Computed values

When tetragonal Au₂Si₂Yb (103) (I4/mmm, No. 139) (top layer Au, then Si) is calculated with r²SCAN, the out-of-plane displacement of outer gold atoms (positive away from the slab centre) is -0.32 Å.